Calculated properties

r2SCAN predicts that the (100) face of FeCo₃Ga₄ (P4/mmm, no. 123) (4 Ga termination above FeCo₃) has a work function Φ of 3.9 eV.
r2SCAN predicts that the (110) face of protactinium nitride (PaN) (Fm-3m, no. 225) (half a layer of PaN termination above PaN) has a tensile surface stress τ averaged over in-plane directions of 2.7 N/m.
HSE06 predicts that Sb_Si–Fᵢ in c-silicon has a μ_spin(q = +2) of 0 μB and a μ_spin(q = 0) of 0 μB.
HSE06 gives a P_Se center in CsGaSe₃ (P2₁/c, no. 14) (site 4e at 0.05 0.68 0.86) (remark: further charges may be stable) a (-1/+1) CTL above the VBM of 0.89 eV and a (-1/+1) CTL below the CBM of 1.84 eV.
HSE06 predicts that a Sc_Mg center in magnesium thioaluminate (MgAl₂S₄) (R-3m, no. 166) has a (-1/+1) CTL above the VBM of 2.52 eV and a (-1/+1) CTL below the CBM of 0.46 eV.
HSE06 gives a V_Si center in AgCuCdSiS₄ (I-4, no. 82) a (+1/+2) CTL above the VBM of 0.90 eV, a (+1/+2) CTL below the CBM of 1.22 eV, a (-2/-1) CTL above the VBM of 1.18 eV, a (-2/-1) CTL below the CBM of 0.93 eV, a (-3/-2) CTL above the VBM of 1.66 eV and a (-3/-2) CTL below the CBM of 0.46 eV.
r2SCAN predicts that the (101) face of Hf₃Ni₄Sb₄ (I-42m, no. 121) (Ni termination above HfSb and Ni, from the bulk band edges) has an ionization energy of 4.5 eV.
r2SCAN gives SrTi(AsO₄)₂ (C2/m, no. 12) an As–O nearest-neighbor distance of 1.65 Å, a Ti–O nearest-neighbor distance of 1.89 Å and a Sr–O nearest-neighbor distance of 2.58 Å.